Calculated properties

[r2SCAN] CaYbAgSi3 (space group Fmmm, no. 69): wavelength (dip in reflectance) = 670 nm, reflectance (dip in reflectance) = 39 %
[r2SCAN] Ba2SrPd2 (space group Immm): wavelength (dip in reflectance) = 550 nm, reflectance (dip in reflectance) = 40 %
[r2SCAN] YRhAg2 (space group P4/mmm, no. 123): wavelength (dip in reflectance) = 440 nm, reflectance (dip in reflectance) = 52 %
[r2SCAN] Y2ZrIr3 (space group P-3m1, no. 164): wavelength (dip in reflectance) = 400 nm, reflectance (dip in reflectance) = 36 %
[r2SCAN] MgTi2Mo (space group P4/mmm): wavelength (dip in reflectance) = 470 nm, reflectance (dip in reflectance) = 49 %
[r2SCAN] Sc5MgPd4 (space group P4/mmm, no. 123): wavelength (dip in reflectance) = 440 nm, reflectance (dip in reflectance) = 24 %
[r2SCAN] Nb5Rh6Ga (space group Immm, no. 71): wavelength (dip in reflectance) = 500 nm, reflectance (dip in reflectance) = 55 %
[r2SCAN] La3Ni4P4O2 (space group I4/mmm): wavelength (dip in reflectance) = 580 nm, reflectance (dip in reflectance) = 28 %